DFT results

Formula & Space group & System & Functional & Result \\
\hline
Cu$_{2}$Se$_{3}$SnTeZn & Cm & (001) biaxial strain, ε = -1.2% & PBEsol & average volume per atom 23.7 Å³ per atom \\
NbMn4In & F-43m & - & PBEsol & average volume per atom 13.0 Å³ per atom \\
Cl$_{5}$Cs$_{2}$Ga & I4mm & - & PBEsol & average ε$_{∞}$ 2.693; polarization-averaged long-wavelength refractive index 1.641; signed birefringence (n$_{ε}$ − n$_{ω}$) -0.039 \\
Rb2Ga2SiGe & P-6m2 & - & BEEF-vdW & enthalpy of formation -0.15 eV atom⁻¹ \\
Al$_{3}$Ni & P$\bar{1}$ & - & HSE06 & average volume per atom 14.0 Å³ per atom \\
AgPt$_{4}$Sr & F$\bar{4}$3m & at the lattice parameters of CaPt$_{4}$Ag & WC & mean density of states in a window of roughly ±0.2 eV centred on E$_{F}$ 0.586 states/eV per atom \\
Ge$_{2}$PdRuSr & I$\bar{4}$m2 & - & GAM & enthalpy of formation -0.33 eV atom⁻¹ \\
ordered CdSe$_{0.25}$Te$_{0.75}$ & Pm & (001) biaxial strain, ε = -0.5% & PET-OMAD-S (machine-learned potential) & average volume per atom 32.5 Å³ per atom \\
RbCdYBr5Cl & P1 & -1% uniaxial strain along [001] & DD-PBE0 & calculated min. direct gap 6.141 eV \\
AtBe$_{2}$P & I$\bar{4}$2d & - & r2SCAN & electron band mass 0.36 m0 \\
CsNbO$_{3}$ & R3m & - & r2SCAN & electron band mass 1.61 m0 \\
BaSr2CaSe4 & P2/m & -3% uniaxial strain along [100], other dimensions held & AM05 & strain energy 7.161 meV/atom; uniaxial stress (tension positive) -2.475 GPa \\